Task: estimate the revTPSS result for Sc2In2AlN5 (R-3m, #166).
Answer: conduction-band effective mass 0.44 m0